Compound & Space group & Case & lab value & Functional & Remark & Result \\
\hline
TaMn$_2$Ge & Fm$\bar{3}$m, no. 225 & (110) slab, 6.2 Å film & - & HSE & - & magnetic moment 1.56 μB per atom \\
NbNi2Zn3 & P4/mmm & (110) surface, 8.1 Å film & - & LDA & - & work function 4.47 eV \\
HP-LaPdSn & - & (10$\bar{1}$0) slab, 13.1 Å film & - & r²SCAN & - & density of states within about 0.2 eV of the Fermi level 0.491 states/eV per atom \\
Ti$_2$CoNiSi$_2$ & Pmc2$_1$, no. 26 & - & - & r2SCAN+rVV10 & doubtful: it includes the strain energy of another functional's geometry & formation energy -0.82 eV per atom \\
Mo$_2$TiWS$_8$ & No. 156 & neutral missing sulfur atom (site 2 of 8), supercell size: 36 atoms & - & HSE06+D3(BJ) & - & density of states within about 0.4 eV of the Fermi level 0.108 states/eV per atom \\
Mg$_2$HfZn$_3$ & - & (101) film, about 12 Å thick ({310} on the underlying cubic axes), with Ca for the outermost Mg & - & optB88-vdW & - & work function 2.41 eV \\
RbSO2H & C2/m & - & - & DD-RSH-CAM & - & computed widest gap near the Fermi level 6.971 eV; computed gap between filled and empty levels 6.971 eV \\
RhPt$_2$Al$_3$ & P4/mmm, no. 123 & (110) slab, 6.2 Å film & - & GGA-PBEsol & - & computed band gap 0.00 eV \\
Pb4Sn4Se3Te5 & Cm & neutral Pb vacancy (site 1 of 3), 32-atom cell & - & HISS & - & computed widest gap near the Fermi level 0.387 eV; computed gap between filled and empty levels 0.231 eV \\
SrGa$_2$Si$_2$ & P$\bar{3}$m1, no. 164 & - & - & HSE & - & density of states within about 0.2 eV of the Fermi level 0.100 states/eV per atom \\
Sc$_2$TiO$_5$ & Cmc2$_1$, no. 36 & manganese substitutional on scandium (MnSc) (site 1 of 2), 1 in 12 & - & LDA+U & - & computed widest gap near the Fermi level 1.687 eV; computed gap between filled and empty levels 1.687 eV \\
SrZn$_2$Al$_5$ & Immm, no. 71 & cadmium substitutional on aluminum (CdAl) (7-fold site), 1 in 20 & - & GGA-PBEsol & - & density of states within about 0.4 eV of the Fermi level 0.297 states/eV per atom \\
Ca3Pt2Rh2Ge4 & Immm & neutral Pt-on-Rh antisite, 33-atom cell & - & r²SCAN & - & mean outward shift of the defect site's first shell of neighbours 0.056 Å; largest shift of a host atom 0.059 Å \\
NbW3S6Se2 & P-6m2 & neutral Se-on-W antisite (site 2 of 2), 36-atom cell & - & HSE & - & density of states within about 0.4 eV of the Fermi level 0.217 states/eV per atom \\
BeZnS$_2$ & Pmc2$_1$, no. 26 & (010) slab, 18.8 Å film & - & HSEsol & - & computed smallest direct gap 4.196 eV \\
CaO & P6$_3$/mmc, no. 194 & (10$\bar{1}$0) slab, 10.3 Å film & CaO (Fm-3m): electron affinity 0.8 eV (approximate) & HISS & - & electron affinity 0.99 eV \\
Zr$_3$Mn$_2$Au & P4/mmm, no. 123 & neutral zirconium monovacancy (VZr) (14-fold site), 24-atom cell & - & r²SCAN & - & density of states within about 0.4 eV of the Fermi level 0.937 states/eV per atom; spin polarisation near the Fermi level -27.49 %; net spin moment of the cell 17.59 μB; largest spin moment on one atom 3.270 μB \\
TiTa$_2$Te$_4$ & C2/m, no. 12 & (110) slab, 10.4 Å film & - & HSE & - & largest spin moment on one atom 1.371 μB \\
BaCaCo$_2$O$_5$ & P4/mmm, no. 123 & - & - & HSE & - & magnetic moment 0.77 μB per atom \\
MgPtIn & - & (110) film, about 11 Å thick, with Cd for the outermost In & - & HSE & - & density of states within about 0.2 eV of the Fermi level 0.379 states/eV per atom \\
Pb$_2$FeTaO$_6$ & Amm2, no. 38 & neutral lead monovacancy (VPb), 30-atom cell & - & r²SCAN & not the ground state & net spin moment of the cell 13 μB; largest spin moment on one atom 3.911 μB \\
Li$_4$Ca$_3$Si$_2$N$_6$ & C2/m, no. 12 & oxygen substitutional on nitrogen (ON) (4-fold site), 1 in 12 & - & r²SCAN & - & lattice constant a 5.896 Å; lattice constant b 9.686 Å; lattice constant c 5.900 Å; mean distance from the doped site to its 2 nearest neighbours 1.814 Å; change in volume per atom 1.149 % \\
LaYGa$_2$ & P4/mmm, no. 123 & - & - & r²SCAN & - & density of states within about 0.2 eV of the Fermi level 0.490 states/eV per atom; mean Fermi velocity 4.634 10⁵ m/s \\
Ag$_2$ZnF$_5$ & Cmcm, no. 63 & (001) slab, 10.6 Å film & - & LDA & - & surface energy 0.33 J/m² \\